Computed values

According to r²SCAN with HSE06 band edges, N substituting for O in monoclinic Sc₂O₃ (site 2a at 0 0 0) (remark: further charges may be stable) has a no. of unpaired e⁻ (charge +3) of 2, a no. of unpaired e⁻ (charge +2) of 1, a no. of unpaired e⁻ (charge 0) of 1 and a no. of unpaired e⁻ (charge -1) of 0.00.
According to r²SCAN+rVV10 with HSE06 band edges, F on Te's site in trigonal Te (P3121) has a no. of unpaired e⁻ (charge +1) of 0.00, a no. of unpaired e⁻ (charge 0) of 1 and a no. of unpaired e⁻ (charge -1) of 0.00.
According to r²SCAN with HSE06 band edges, a vacancy on the O sublattice in Ba₃Lu₄O₉ (R32, rhombohedral) (site 9d at 0.55 0 0) (remark: further charges may be stable; The perfect crystal gains by a distortion that a defect or a carrier set off in another calculation, so it is probably unstable at 0 K, and these numbers are for the undistorted form; From another starting structure this defect rearranged the whole cell, so a lower form exists, its energies are upper limits, and its levels may be wrong) has a no. of unpaired e⁻ (charge +2) of 0.00, a no. of unpaired e⁻ (charge +1) of 1 and a no. of unpaired e⁻ (charge 0) of 0.00.
At the r²SCAN with HSE06 band edges level, a vacancy on the F sublattice in SrZrF₆ (Cmme, orthorhombic) (site 16o at 0.19 0.13 0.74) shows a no. of unpaired e⁻ (charge +1) of 0.00, a no. of unpaired e⁻ (charge 0) of 1 and a no. of unpaired e⁻ (charge -1) of 0.00.
At the r²SCAN with HSE06 band edges level, S substituting for O in PdB₂O₄ (I-42d, tetragonal) (site 16e at 0.07 0.66 0.25) shows a no. of unpaired e⁻ (charge +1) of 1 and a no. of unpaired e⁻ (charge 0) of 0.00.
According to r²SCAN with HSE06 band edges, interstitial Pt in Na2PtSe2 (Cmc21) (remark: further charges may be stable) has a no. of unpaired e⁻ (charge +2) of 0.00, a no. of unpaired e⁻ (charge +1) of 1 and a no. of unpaired e⁻ (charge 0) of 0.00.
According to r²SCAN+rVV10 with HSE06 band edges, a vacancy on the Te sublattice in Te₄O₉ (R-3, rhombohedral) (site 18f at 0.02 0.28 0.58) (remark: further charges may be stable) has a no. of unpaired e⁻ (charge +3) of 1, a no. of unpaired e⁻ (charge +2) of 0.00, a no. of unpaired e⁻ (charge +1) of 1, a no. of unpaired e⁻ (charge 0) of 0.00, a no. of unpaired e⁻ (charge -2) of 0.00 and a no. of unpaired e⁻ (charge -4) of 0.00.
At the r²SCAN+rVV10 with HSE06 band edges level, Te on the Cd site in ordered Mg₀.₅Cd₀.₅Te (Cm, monoclinic) (site 2a at 0.75 0 0.25) shows a no. of unpaired e⁻ (charge +2) of 0.00, a no. of unpaired e⁻ (charge +1) of 1, a no. of unpaired e⁻ (charge 0) of 0.00, a no. of unpaired e⁻ (charge -1) of 1 and a no. of unpaired e⁻ (charge -2) of 0.00.